Simulation summary

* the gas-phase reaction TeMe(NHMe) → TeMe + NHMe: a collision-limit estimate on r2SCAN-D4//PBE0-D3(BJ) (remark: not checked against measurements; spin-orbit coupling is treated only roughly) upper-bound log10 k(p→∞) at 200 °C, with k in s⁻¹ -0.9, upper-bound log10 k(p→∞) at 300 °C, with k in s⁻¹ 2.4, upper-bound log10 k(p→∞) at 400 °C, with k in s⁻¹ 4.7
* H_i in a-In-Ga-Zn-O (In:Ga:Zn = 4:2:3), mean over sites, Fermi level at the conduction band minimum, against ½H2: HSE06 (remark: a learned potential made the glass; not checked against measurements; some of its traps are shallow in r2SCAN, and may ionise in a larger cell) E_f (q = -1) 0.74 eV